{"formula": "Y₃ScIn₄Al₄N₁₂", "sg": "P3m1", "case": "neutral indium vacancy defect (site 1 of 2), 24-atom supercell", "xc": "HSE03", "remark": "doubtful", "cell spin magnetic moment [Bohr magnetons]": 3}